formula & symmetry & case & theory & remark & Mg 2p core-level binding energy shift relative to substitutional Mg on the In site in charge state -1 [eV] & Mg 2p BE shift due to initial-state effects, relative to the Mg-on-In defect at q = -1 [eV] & final-state component of the Mg 2p CLS (vs. Mg_In with q = -1) [eV] \\
\hline
zinc-blende InP & F-43m & Mg on In's site next to a vacancy of P, charge 0, atom: Mg with 3 P at 2.45 to 2.46 Å, part of the defect & r²SCAN ΔSCF & such values missed their lab check, which had only other elements; one k-point can split like atoms by about 0.3 eV; the frozen core may make Mg's shifts 10 to 20% too large & 0.91 & 0.95 & -0.04 \\